First-principles data

Task: estimate the DFT-PBE result for a freestanding sheet of In4Te3S (remark: doubtful).
Answer: ionization energy 5.49 eV